Computed values

formula & symmetry & functional & remark & calculated offset of the absorption onset above the band gap [eV] & photon energy at which the direct absorption coefficient reaches 10 μm⁻¹ [eV] & α$_{dir}$(589 nm) [per μm] & limiting efficiency of a 0.5-micrometre-thick solar cell based on the direct absorption spectrum [%] \\
\hline
KBaPSe$_{4}$ & Pnma & r2SCAN+rVV10 shifted to the HSE06 gap & - & 0.37 & 3.71 & 0.16 & 12.2 \\
TaOIBrCl & C2/m & r2SCAN+rVV10 shifted to the HSE06 gap & - & 0.20 & 2.87 & 0.00 & 11.1 \\
In2Se5 & C2/c & r2SCAN+rVV10 shifted to the HSE06 gap & - & 0.10 & 2.72 & 2.1 & 21.6 \\
thallium niobium chloride Tl$_{2}$NbCl$_{6}$ & I4/mmm & r2SCAN+rVV10 shifted to the HSE06 gap & - & 1.55 & 4.31 & 0.00 & 1.5 \\
cesium silver cadmium telluride CsAgCdTe$_{2}$ & I$\bar{4}$m2 & r2SCAN+rVV10 shifted to the HSE06 gap & - & 0.11 & 3.25 & 1.9 & 22.0 \\
calcium copper nitride CaCuN & C2/c & r2SCAN shifted to the HSE06 gap & - & 0.00 & 2.05 & 12 & 31.6 \\
Ra$_{2}$BiAt & R$\bar{3}$m & r2SCAN shifted to the HSE06 gap + SOC & - & 0.18 & 1.62 & 15 & 20.0 \\
PrAgOSe & P4/nmm & r2SCAN shifted to the HSE06 gap & 4f levels left out & 0.04 & 3.16 & 0.75 & 19.0 \\
LiCmSe$_{2}$ & I4$_{1}$/amd & r2SCAN shifted to the HSE06 gap & - & 0.35 & 3.05 & 0.00 & 6.5 \\
PbSbSe2F & P4/nmm & r2SCAN+rVV10 shifted to the HSE06 gap & - & 0.00 & 0.60 & 63 & 8.7 \\
strontium platinum oxide Sr$_{2}$PtO$_{4}$ & I4$_{1}$/acd & r2SCAN shifted to the HSE06 gap & - & 0.88 & 2.97 & 0.0069 & 5.5 \\
NaIrH$_{2}$Cl$_{8}$ & C2/m & r2SCAN+rVV10 shifted to the HSE06 gap & - & 0.09 & 1.80 & 17 & 27.9 \\
lithium phosphide LiP$_{5}$ & Pna2$_{1}$ & r2SCAN shifted to the HSE06 gap & - & 0.30 & 2.60 & 0.078 & 15.0 \\
Pa$_{3}$IBr$_{7}$ & P3m1 & r2SCAN+rVV10 shifted to the HSE06 gap & - & 0.31 & 1.09 & 27 & 17.7 \\
potassium promethium samarium telluride K$_{2}$PmSmTe$_{4}$ & P2/m & r2SCAN+rVV10 shifted to the HSE06 gap & 4f levels left out & 0.80 & 2.78 & 0.00 & 6.4 \\
cerium hafnium selenide Ce$_{2}$HfSe$_{5}$ & Pnma & r2SCAN shifted to the HSE06 gap & - & 0.13 & 2.73 & 1.8 & 28.2 \\